formula  symmetry  case  theory  remark  result
monoclinic CsSi<sub>21</sub>As<sub>3</sub>  Pm  -  r2SCAN  -  formation energy -0.04 eV per atom
Zr2MoAl3  R-3m  -  r2SCAN  -  theoretical energy band gap 0.00 eV
tetragonal Hf<sub>2</sub>TaC<sub>3</sub> (hafnium tantalum carbide)  I4/mmm  -  r2SCAN  -  incompressibility 276 GPa
orthorhombic MoO(AsO<sub>4</sub>)  Pnma  -  r2SCAN+U  -  volumetric mass density 4.26 g/cm^3; decomposition energy ΔE<sub>d</sub> (compound minus competing phases) 11 meV per atom
rhombohedral intermetallic TbZr<sub>2</sub>Co<sub>9</sub>  R-3m  -  r2SCAN  4f moments left out  net magnetization 0.95 μ_B/atom
orthorhombic BaHg<sub>3</sub>ZnTe<sub>5</sub> (barium mercury zinc telluride)  P2<sub>1</sub>2<sub>1</sub>2<sub>1</sub>  -  r2SCAN+rVV10  -  weighted surface energy of the Wulff shape 0.35 J/m^2; Wulff area fraction of the main facet family 28 %; flatness of the crystal's equilibrium form 1; elongation of the crystal's equilibrium form 1.01; degree of sphericity of the equilibrium crystal habit 0.94; formation energy of a 5 nm nanoparticle -0.499 eV per atom
tetragonal intermetallic HfPt<sub>4</sub>  I4/m  -  r2SCAN  -  volumetric mass density 19.75 g/cm^3; E<sub>coh</sub> 6.60 eV per atom; electronic density of states at the Fermi level N(E<sub>F</sub>) 0.953 per eV per atom
SrLaNiO4  Cmcm  -  r2SCAN  -  modulus of elasticity in shear 83 GPa; Young's modulus 211 GPa
rhombohedral Rh<sub>2</sub>(SO<sub>4</sub>)<sub>3</sub>  R-3  -  HSE06  -  theoretical energy band gap 3.62 eV
tetragonal intermetallic Mg<sub>3</sub>Ni<sub>3</sub>Al<sub>2</sub>  P4/mmm  -  r2SCAN, at 300 K with vibrations  -  V(300 K) from r2SCAN with phonon contributions 14.99 Å3/atom
tetragonal BaTeSe<sub>2</sub>  P-42<sub>1</sub>m  -  r2SCAN+rVV10  -  formation energy -1.28 eV per atom
PbZn7Al16O32  P-43m  -  r2SCAN  -  modulus of elasticity in shear 92 GPa; Young's modulus 241 GPa
Sr9Bi2Te6  P-3m1  -  HSE06  -  theoretical minimum direct band gap 1.79 eV; theoretical SOC-corrected band gap 1.05 eV
orthorhombic Ba<sub>2</sub>MnO<sub>3</sub> (barium manganese oxide)  Pnma  -  r2SCAN  -  modulus of elasticity in shear 34 GPa; Young's modulus 90 GPa
rhombohedral Mg<sub>6</sub>Ni<sub>13</sub>Rh<sub>3</sub>Si<sub>7</sub> (magnesium nickel rhodium silicide)  R3m  (10-14) face, spin-restricted  r2SCAN  -  surface energy per unit area 1.81 J/m^2
YAlHf2O7  Cmcm  -  r2SCAN  -  volumetric mass density 7.91 g/cm^3; decomposition energy ΔE<sub>d</sub> (compound minus competing phases) 26 meV per atom; E<sub>coh</sub> 7.38 eV per atom
CsReO4  Pbcn  -  r2SCAN+rVV10  -  incompressibility 16 GPa
hexagonal ScInSe<sub>2</sub> (scandium indium selenide)  P6<sub>3</sub>/mmc  (0001) face  r2SCAN+rVV10  may be polar  surface energy per unit area 0.65 J/m^2
SrHfAs2  R-3m  -  r2SCAN+rVV10  -  volumetric mass density 7.10 g/cm^3; decomposition energy ΔE<sub>d</sub> (compound minus competing phases) -104 meV per atom; E<sub>coh</sub> 5.03 eV per atom; electronic density of states at the Fermi level N(E<sub>F</sub>) 0.10 per eV per atom
rhombohedral GaSBr  R3m  -  HSE06+D3  -  theoretical energy band gap 2.65 eV
Li2MnC  P6/mmm  -  r2SCAN  -  formation energy 0.14 eV per atom
trigonal Ge<sub>2</sub>Sb<sub>4</sub>Te<sub>3</sub>  P-3m1  -  r2SCAN+D4  -  volumetric mass density 6.52 g/cm^3; electronic density of states at the Fermi level N(E<sub>F</sub>) 0.65 per eV per atom
monoclinic Mo<sub>3</sub>Co<sub>2</sub>Si<sub>3</sub> (molybdenum cobalt silicide)  Pm  -  r2SCAN  -  formation energy -0.35 eV per atom
triclinic Mg<sub>3</sub>In<sub>28</sub>CrN<sub>32</sub> (magnesium indium chromium nitride)  P1  (100) face, spin-restricted  r2SCAN  may be polar  surface energy per unit area 1.36 J/m^2
monoclinic Ba<sub>5</sub>Ag<sub>6</sub>C<sub>32</sub> (barium silver carbide)  P2/m  -  r2SCAN+rVV10  -  net magnetization 0.00 μ_B/atom
rhombohedral Cs<sub>2</sub>InIrTe<sub>2</sub>Se<sub>2</sub>  R-3m  -  r2SCAN  -  formation energy -0.82 eV per atom
Ho4Si2As3  P-3m1  -  r2SCAN  -  volumetric mass density 7.81 g/cm^3; decomposition energy ΔE<sub>d</sub> (compound minus competing phases) 28 meV per atom; electronic density of states at the Fermi level N(E<sub>F</sub>) 0.14 per eV per atom
tetragonal BaLaScRuSiO<sub>3</sub>(001) surface  P4/nmm  -  PBEsol  -  work function Φ 1.18 eV
orthorhombic MgAl<sub>2</sub>As<sub>2</sub>Te  Cmc2<sub>1</sub>  -  HSE06  -  theoretical minimum direct band gap 2.70 eV
orthorhombic NiTiF<sub>8</sub> (nickel titanium fluoride)  Pnma  (010) face  r2SCAN+rVV10  -  semilocal EA 9.22 eV; ionization potential (semilocal DFT) 10.80 eV
cubic Ba<sub>2</sub>HfGeO<sub>6</sub>  Fm-3m  -  HSE06  -  theoretical energy band gap 5.92 eV
cubic Ru<sub>15</sub>Os<sub>16</sub>IrSi<sub>32</sub> (ruthenium osmium iridium silicide)  Im-3m  -  r2SCAN  -  formation energy -0.49 eV per atom